N5Ti4 (space group I4/m, tetragonal), W on the Ti site, 1 in every 16 substituted by MACE-MPA-0 (machine-learned potential) -> substitution energy 2.26 eV
Ge2Hf2Pd (space group P4/mbm, tetragonal), Al on the Ge site, 1 in every 12 substituted by PET-OMat-S (machine-learned potential) -> substitution energy 0.04 eV
Cu2GeTe4Zn (space group I-42m, tetragonal), Re on the Ge site, 1 in every 5 substituted by PBEsol -> substitution energy 2.72 eV
La2CuO4 (space group Cmce), P substituting for O (6-fold site), 1 in 16 by r²SCAN -> substitution energy 5.10 eV
AgAl4Ca2Ga3 (space group C222, orthorhombic), Hg on the Ga site (4-fold site), 1 in every 9 substituted by r²SCAN -> substitution energy 0.34 eV
As2Ga4InSb3 (space group F222, orthorhombic), Ge on the Ga site (site 2 of 2), 1 in every 12 substituted by HSE06 (remark: doubtful: it includes the strain energy of another functional's geometry) -> substitution energy 1.35 eV
Nb2Pd (space group Fmmm, orthorhombic), Mo on the Nb site, 1 in every 18 substituted by PBEsol -> substitution energy 0.16 eV
NbS (space group P3m1, trigonal), F on the S site, 1 in every 18 substituted by r²SCAN -> substitution energy -0.02 eV
hexagonal perovskite Ba5Nb4O15, Ca on the Nb site (3-fold site), 1 in every 4 substituted by WC (remark: doubtful: it includes the strain energy of another functional's geometry) -> substitution energy 6.92 eV
hexagonal GeSb4Te7, Se on the Sb site (site 1 of 2), 1 in every 16 substituted by mBEEF (remark: doubtful: it includes the strain energy of another functional's geometry) -> substitution energy 1.17 eV
Hf3S5Te (space group P3m1, trigonal), Sb on the Te site, 1 in every 4 substituted by r²SCAN+D3(BJ) -> substitution energy 1.33 eV
Al5Pd (space group I4/mcm, tetragonal), Ni on the Pd site, 1 in every 8 substituted by mBEEF (remark: doubtful: it includes the strain energy of another functional's geometry) -> substitution energy 0.67 eV
In3Se4 (space group R-3m, rhombohedral), Co on the In site (3-fold site), 1 in every 12 substituted by rVV10 (remark: doubtful) -> substitution energy 1.40 eV
Mo6VW5 (space group Immm, orthorhombic), Re on the Mo site (next to 2 V and 6 W), 1 in every 12 substituted by PET-OMAD-S (machine-learned potential) -> substitution energy -0.12 eV
Ir3Mo (space group P63/mmc, hexagonal), Cr on the Ir site, 1 in every 18 substituted by SevenNet-0 (machine-learned potential) -> substitution energy 0.20 eV
RuCd2C6N6 (space group P-31m), As substituting for N, 1 in 18 by HSE06 -> substitution energy 3.32 eV